Simulation summary

We ran HISS on Ga substituting for Sn in NiAuSnSb [P3m1] (1 in 9) and found that its electronic density of states near the Fermi level (within about 0.4 eV) is 0.272 states/eV per atom.

We ran HSE06 on the (11-20) surface of SrNiCuSi [R3m] (10.1 Å film) and found that its computed energy band gap is 0.00 eV.

When v_{Al}[0] (site 3 of 4) in ordered Ga0.2Al0.8N [Cm] (50-atom cell) is calculated with HSE06, the computed width of the largest electronic gap close to E_F is 2.154 eV, the computed energy gap between occupied and unoccupied states is 1.400 eV, the M_tot per cell is 3 Bohr magnetons and the highest spin magnetic moment among all atomic sites is 0.502 Bohr magnetons.

We ran HSEsol on Ti_{Zr} in K2NiF4-type Ba2ZrO4 (1 in 5) and found that its computed width of the largest electronic gap close to E_F is 4.181 eV and its computed energy gap between occupied and unoccupied states is 4.181 eV.

When cubic BAs [F-43m] is calculated with HSE06, the computed energy band gap is 1.89 eV. In experiments on it, the band gap is 1.81 eV (cubic).

We ran r²SCAN+SOC on a free-standing 2D crystal of ordered WSe0.5Te1.5 [Pmc21] (1 layer) (remark: doubtful: it includes the strain energy of another functional's geometry) and found that its formation energy is -0.15 eV/atom.

We ran r²SCAN+D3(BJ) on Mg2CdZnO4 [P-4m2] and found that its computed width of the largest electronic gap close to E_F is 1.859 eV and its computed energy gap between occupied and unoccupied states is 1.859 eV.

We ran BEEF-vdW on the (11-20) surface of K2AgAuTe2 [P-6m2] (9.4 Å film) (remark: doubtful: it includes the strain energy of another functional's geometry) and found that its surface formation energy is 0.30 J/m2.

When AlB6N7 [C2] is calculated with HISS, the computed width of the largest electronic gap close to E_F is 6.124 eV and the computed energy gap between occupied and unoccupied states is 6.124 eV.

We ran r2SCAN on P_{Ir}[0] (4-fold site) in LaIr2GeP [P4/nmm] (30-atom cell) and found that its electronic density of states near the Fermi level (within about 0.4 eV) is 0.438 states/eV per atom.

When Y_{Fe}[0] (site 2 of 2) in YFe6Ga6 [Immm] (26-atom cell) is calculated with HSE06, the electronic density of states near the Fermi level (within about 0.4 eV) is 0.349 states/eV per atom, the spin polarisation near the Fermi level is -20.98 %, the M_tot per cell is 26.09 Bohr magnetons and the highest spin magnetic moment among all atomic sites is 2.918 Bohr magnetons.

When Al3GaN4 [I-42m] is calculated with r2SCAN, the elastic tensor component C44 is 186.5 GPa, the Hill-averaged Poisson ratio is 0.247, the empirical Vickers hardness estimate is 19.11 GPa, the speed of sound (longitudinal, polycrystalline) is 9.669 km s⁻¹, the aggregate shear-wave velocity V_S is 5.606 km s⁻¹ and the Debye temperature from elastic wave velocities is 841.8 K.

When v_{Pt}[0] (site 2 of 2) in MgScPt4Si2 [Amm2] (24-atom cell, from the pure elements) is calculated with TM (remark: doubtful: it includes the strain energy of another functional's geometry), the formation energy E_f is 2.37 eV.

We ran HSE06 on Zr3Al2(100) [P42/mnm] (3.8 Å film) (remark: doubtful: it includes the strain energy of another functional's geometry) and found that its surface formation energy is 2.07 J/m2.

When Ag_{Au}[0] in NiAuAgIn2 [P3m1] (30-atom cell, from the pure elements) is calculated with PBEsol, the formation energy E_f is 0.28 eV.

When v_{As}[0] (next to 4 Ga) in InGa2AsSb2 [Pm] (24-atom cell, from the pure elements) is calculated with PET-OMat-S (machine-learned potential), the formation energy E_f is 2.43 eV.

We ran r2SCAN on Y3PdZn3Ge2(10-10) [P-62m] (5.9 Å film) and found that its computed energy band gap is 0.00 eV.

When La3Au2Si4(110) [C2/m] (7.9 Å film) is calculated with HSE12 (remark: doubtful: it includes the strain energy of another functional's geometry), the surface formation energy is 1.11 J/m2.

We ran SCAN on v_{Br}[0] (site 2 of 2) in NaSr2InBr6 [R3] (30-atom cell) and found that its M_tot per cell is 1 Bohr magnetons and its highest spin magnetic moment among all atomic sites is 0.176 Bohr magnetons.

We ran HSE06 on the (11-20) surface of InMnVF6 [P312] (11.0 Å film) and found that its CBM depth below vacuum is 3.34 eV.

We ran PBEsol on IrPTe [Pmn21] and found that its Debye temperature from elastic wave velocities is 371.1 K.

When Ru_{Rh} (site 1 of 2) in La8Rh5Co [I-4] (1 in 10) is calculated with PBEsol, the energy of substitution is 1.21 eV.

When a (110) film of TiPt (about 8 Å thick, with Ni for the outermost Pt) is calculated with r2SCAN, the WF is 4.00 eV.

We ran PBEsol on BaPdGe3 [I4mm] and found that its electronic density of states near the Fermi level (within about 0.2 eV) is 0.357 states/eV per atom.